DFT results

HfZrO4 in Pc, interstitial H, net spin 0 μB at charge +1 and 1 μB at charge 0; r²SCAN (remark: one charge is never the lowest (negative U); the host also self-traps holes; such values missed their lab check); emission width at 0 K (hole capture at charge 0) 0.65 eV
amorphous oxide with a metal composition of In:Ga:Zn = 1:1:4, O atom (bonded to 2 In and 2 Zn; 2.76 Å from the defect) at interstitial H (charge +1; as a hydroxyl; nearest metals Ga at 2.5 Å, Zn at 2.5 Å, Zn at 2.6 Å, Zn at 2.7 Å and In at 2.8 Å); LAK on r²SCAN geometries (remark: such values missed their lab check; a learned potential made the glass; the sign means little, as η is near 1); quadrupole coupling C_Q of ¹⁷O -2.85 MHz
amorphous SiO2, reaction Si-O + HF → Si-F + H-O of one molecule with one Si-O bond, at one 1.63 Å bond picked as typical, with the attacked Si bonded to 4 O, and the leaving O to 2 Si at an angle of 126° to the bond; PBE0-D3(BJ) on r²SCAN+rVV10 geometries (remark: not checked against measurements; a learned potential made the glass); energy of the molecule beside the bond before it reacts (relative to the free gas and the empty glass) -0.34 eV
the gas-phase reaction ScCp2(hmds) → ScCp2 + hmds, hmds: bis(trimethylsilyl)amido; a collision-limit estimate on r²SCAN-D4//PBE0-D3(BJ) (remark: not checked against measurements); log10 of an upper bound on the high-pressure rate constant in s⁻¹ (200 °C) -21.2; log10 of an upper bound on the high-pressure rate constant in s⁻¹ (300 °C) -13.7; log10 of an upper bound on the high-pressure rate constant in s⁻¹ (400 °C) -8.4
4H-CSi in P6_3mc, Ca substitutional on Si (Ca_Si), on the quasi-cubic site of Si, net spin 1 μB at charge +1 and 2 μB at charge 0; HSE06 (remark: the spin is unsure; may be a broken-symmetry spin state; such energies were too low in their lab check); vertical emission energy if radiative (electron capture at charge +1) 2.29 eV; vertical photoionization energy (electron release from charge 0) 2.94 eV; vertical emission energy if radiative (hole capture at charge 0) 0.20 eV; vertical photoionization energy (hole release from charge +1) 0.85 eV
w-GaN:Gd with Gd at 33.3% of cation sites, (0001) film at -3% biaxial strain, one quasi-random Ga32Gd16N48 cell, single domain; r²SCAN (remark: not checked against measurements); piezoelectric constant e33 0.63 C/m²; piezoelectric constant e31 -0.77 C/m²; piezoelectric constant e15 -0.68 C/m²; piezoelectric constant e31,f of a clamped film -1.05 C/m²
freestanding polar orthorhombic (Pmn2_1) HfO2 (011) slab with 5 cation layers, indexed on a 3.4 × 5.1 × 3.8 Å cell, with 1 × (F⁻ added on the positive face and O replaced by F on the negative face) per 43 Å² cell; r²SCAN+rVV10 (remark: not checked against measurements; includes the effect of the field from its faces' net charge; it may have no barrier to the lower form; rough, as the bare film leaves this phase; only metastable); energy change from the bare film (per pair of charges put on the faces, taking up HF and giving off H2O, negative if favorable) -0.780 eV
diamond cubic Si in Fd-3m, interstitial Al (Al_i), charge +1, no free-carrier scattering, 1e20 defects/cm³; r²SCAN + T-matrix and Boltzmann transport (remark: this method missed its lab check on dopants that give free carriers); lattice thermal conductivity at 300 K (free paths limited by boundaries to 20 nm) 14.0 W/(m K); lattice thermal conductivity at 300 K (free paths limited by boundaries to 100 nm) 29.0 W/(m K); lattice thermal conductivity at 300 K (free paths limited by boundaries to 1000 nm) 52.4 W/(m K)
rutile TiO2, (111) film clamped to the lattice of SnO2, space group Cc, the ideal rutile cell's axes a ≤ b; GGA-PBEsol (remark: not checked against measurements); lattice constant a 4.768 Å; lattice constant b 4.768 Å; lattice constant c 2.947 Å; volume per formula unit 33.38 Å³; largest deviation of a cell angle from 90° 3.3 degrees
beta-N4Si3 in P6_3/m, C–C defect pair (C_N–C_Si), charge -3, C1 symmetry, atom: the other of the defect's two C, with 1 C, 1 N and 1 Si as neighbours; r²SCAN (remark: further local modes may be missing); single-atom (Einstein) wavenumber (stiffest axis, with all other atoms held) 1093 cm-1; single-atom (Einstein) wavenumber (middle axis, with all other atoms held) 848 cm-1; single-atom (Einstein) wavenumber (softest axis, with all other atoms held) 607 cm-1
amorphous Al2O3 film surface with an areal OH density of 7.2/nm², reaction MoCl5 → MoCl4* + Cl* at a full inhibitor layer of HCOOH (bound by HCOOH + OH* → CHO2* + H2O; 4.5 per nm²), less one molecule per cell,, 1.11 nm² cell; optB88-vdW//r²SCAN+rVV10 (remark: not checked against measurements; one patch of a glass that a learned potential made; the slab has a lower form); reaction energy (from the separated reactants to the adsorbed products) 0.24 eV
zinc-blende InP in F-43m, Bi on In's site, neutral; PBEsol (partly with r²SCAN force constants) + T-matrix and Boltzmann transport (remark: the same calculation in r2SCAN missed its lab check; from a small supercell, whose images affect the defect strongly); threshold defect concentration (lowering the lattice thermal conductivity at 300 K by 10%) 8.4e+17 cm⁻³; threshold defect concentration (lowering the lattice thermal conductivity at 300 K by 50%) 2.5e+19 cm⁻³